First-principles data

PET-OMat-S (machine-learned potential) predicts that CoNb$_2$W in R$\bar{3}$m has a ΔH$_f$ of 0.31 eV/atom.

SCAN+rVV10 gives TaBAsO in P4/nmm a ΔH$_f$ of -0.25 eV/atom.

r2SCAN+D3(BJ) gives C$_{16}$H$_{48}$Ge$_4$Ga$_2$P$_2$ in P$\bar{1}$ a ΔH$_f$ of -0.18 eV/atom.

r2SCAN meta-GGA predicts that CaAg2S4 in I41/a has a ΔH$_f$ of -0.61 eV/atom.

r2SCAN meta-GGA gives SrCaLa2Ag2S6 in Pm a ΔH$_f$ of -1.87 eV/atom.

rVV10 gives Pb$_4$Sr$_2$I$_{11}$Br in Pm a ΔH$_f$ of -1.37 eV/atom.

TM gives CoSrBa$_2$Se$_6$ in Fm$\bar{3}$m (remark: doubtful: it includes the strain energy of another functional's geometry) a ΔH$_f$ of -1.10 eV/atom.

DFT-LDA gives ZrGe$_3$O$_8$ in C2/m a ΔH$_f$ of -2.35 eV/atom.